Computed values

| crystal | symmetry | case | functional | remark | result |
|---|---|---|---|---|---|
| Pd$_4$Ag$_3$Ga | I4/mmm | (100) surface, d$_{slab}$ = 4.2 Å | r2SCAN | - | surface formation energy 1.20 J/m2 |
| Nb$_3$WS$_8$ | Cm | Sc substituting for Nb (ScNb) (site 3 of 3), 1 of 12 replaced | r2SCAN+rVV10 | doubtful: the cell isn't fully relaxed | mean density of states in a window of roughly ±0.4 eV centred on E$_F$ 0.456 states/eV per atom |
| rhombohedral LaAlO$_3$ | R-3c | vanadium substituting for La, 1 of 8 replaced | HSE06 | - | computed gap between the highest occupied and lowest unoccupied levels 4.231 eV; total spin moment m$_s$ of the cell 2 μ_B; highest spin magnetic moment among all atomic sites 1.652 μ_B |
| CaLa$_2$CoBi | P4/mmm | neutral Ca antisite on the La site (CaLa), cell size N$_{atoms}$ = 30 | r2SCAN+rVV10 | - | mean density of states in a window of roughly ±0.4 eV centred on E$_F$ 0.549 states/eV per atom |
| Au2In | Cmc21 | - | r2SCAN | - | unit cell dimension a 4.418 Å; unit-cell parameter b 9.355 Å; lattice parameter c 5.695 Å |
| ordered InP$_{0.375}$Sb$_{0.625}$ | R3m | neutral P-site vacancy (VP) (site 2 of 3), relative to the pure elements, supercell of 48 atoms | r2SCAN | doubtful | formation energy 2.26 eV |
| SrIn2O4 | Fd-3m | - | r2SCAN | - | unit cell dimension a 9.470 Å |
| CaZnPH | Cmc21 | - | HSE06 | - | computed band gap 1.65 eV |
| Nb$_2$O$_2$F$_3$ | C2/c | N substituting for O (NO), 1 of 8 replaced | SOGGA | doubtful: it includes the strain energy of another functional's geometry | energy of substitution 2.39 eV |
| A15 V$_3$Ge | Pm-3n | W substituting for vanadium (W$_{\mathrm{V}}$), 1 of 24 replaced | TM | - | mean density of states in a window of roughly ±0.4 eV centred on E$_F$ 1.203 states/eV per atom |
| Pd$_6$NiAl$_2$ | - | thin (001)-oriented layer, film thickness ca. 12 Å, Miller indices {110} in the underlying tetragonal lattice, Ga substitution at the outermost Al positions | PBEsol | - | ⟨d$_{NN}$⟩ 2.525 Å; thickness between the outermost atoms 10.01 Å; shortest interatomic distance between a substituted site and the remainder of the film 2.531 Å |
| Fe$_3$RhPd$_2$ | Cmmm | (100) surface, d$_{slab}$ = 7.5 Å | PBEsol | - | work function 4.71 eV |
| PtNi$_3$ | R-3m | (11-20) surface, d$_{slab}$ = 6.5 Å | PBEsol | - | ⟨d$_{NN}$⟩ 2.390 Å; extent of the slab's atomic coordinates along the surface normal 5.332 Å; smallest interatomic separation 2.322 Å |
| Zn$_3$CoF$_8$ | C2/m | - | r2SCAN | - | cell volume per atom 11.6 A^3/atom |
| Li$_6$Ac$_2$AsP$_3$ | Cm | - | r2SCAN+D3(BJ)-ATM | - | cell volume per atom 19.1 A^3/atom |
| Ti$_2$MoPd | Fm-3m | (110) surface, d$_{slab}$ = 4.4 Å | HSE06 | - | mean density of states in a window of roughly ±0.2 eV centred on E$_F$ 0.588 states/eV per atom |
| Cd$_4$MnS$_5$ | I-4 | - | r2SCAN | - | computed widest DOS gap near the Fermi level E$_F$ 1.228 eV; computed gap between the highest occupied and lowest unoccupied levels 1.228 eV |
| Al$_2$Ga$_6$TeS$_5$Se$_2$ | Cm | - | GW (G₀W₀@PBEsol) | - | computed band gap 1.79 eV |
| BaH$_2$SiP$_4$O$_{14}$ | P-1 | N substituting for O (NO) (site 5 of 7), x_N = 3.57% | HSE06 | - | unit cell dimension a 4.652 Å; unit-cell parameter b 6.609 Å; lattice parameter c 9.170 Å; average distance from the dopant site to its nearest neighbor 1.037 Å; relative change in mean atomic volume 0.174 % |
| AuN₂Te | P1̄, #2 | - | LDA | - | computed band gap 0.94 eV |
| Cu$_4$ZnCdSi$_2$S$_4$Se$_4$ | P1 | - | PBEsol | doubtful: it relaxed to a cell whose proportions differ from the given one's by over 8% | ΔE$_f$ -0.46 eV per atom |
| Mg$_2$Ga | P6$_3$/mmc | (10-10) surface, d$_{slab}$ = 10.8 Å | r2SCAN | - | ⟨d$_{NN}$⟩ 2.851 Å; extent of the slab's atomic coordinates along the surface normal 8.978 Å; smallest interatomic separation 2.795 Å |
| MoSi2-type Ti2Pd | I4/mmm | Mg substituting for Pd, 1 in 9 | HSE06 | - | mean density of states in a window of roughly ±0.4 eV centred on E$_F$ 0.511 states/eV per atom |
| Ag2Ti2HfS6 | P-31m | - | TM | doubtful: it includes the strain energy of another functional's geometry | ΔE$_f$ -1.13 eV per atom |
| CaPdCd | Pnma | - | r2SCAN | - | unit cell dimension a 7.272 Å; unit-cell parameter b 4.332 Å; lattice parameter c 8.502 Å; theoretical density 6.422 g cm⁻³; ⟨d$_{NN}$⟩ 2.872 Å; smallest interatomic separation 2.767 Å |
| Mg2SnZnO4 | Pm | - | HSE06 | - | computed widest DOS gap near the Fermi level E$_F$ 2.129 eV; computed gap between the highest occupied and lowest unoccupied levels 2.129 eV |
| Mn3Fe4 | C2/m | (110) surface, 7.6 Å film | HISS | doubtful: the result may owe much to the strain of another method's geometry | net magnetization 3.01 Bohr magnetons per atom |
| SrCa2ZnN | Pmmm | Ba substituting for Sr, 1 in 6 | optB88-vdW | - | mean density of states in a window of roughly ±0.4 eV centred on E$_F$ 0.716 states/eV per atom |
| Sc$_3$HfSn$_2$C$_2$ | P3m1 | (11-20) surface, d$_{slab}$ = 5.0 Å | HSE06 | - | mean density of states in a window of roughly ±0.2 eV centred on E$_F$ 0.280 states/eV per atom |
| PbSnS$_2$ | P-1 | Au substituting for Sn (AuSn), 1 of 8 replaced | mBEEF | doubtful: it includes the strain energy of another functional's geometry | energy of substitution 0.46 eV |
| delta′-Ti2N | I41/amd | (101) surface, 7.4 Å film | r2SCAN | - | work function 2.79 eV |
| GaAl$_3$PAs$_3$ | P3m1 | - | r2SCAN | - | computed widest DOS gap near the Fermi level E$_F$ 1.722 eV; computed gap between the highest occupied and lowest unoccupied levels 1.722 eV |